First-principles data

With r²SCAN, we obtain for Nb2PtGa [P21/m, no. 11] a K0 of 197 GPa.
Calculations on HoMnSi [Pnma] with r²SCAN yield a K0 of 87 GPa.
With r²SCAN, we obtain for Mg8IrCu2 [C2/m, no. 12] a K0 of 57 GPa.
Calculations on In3AlAs4 [P-43m, no. 215] with r²SCAN+rVV10 yield a K0 of 64 GPa.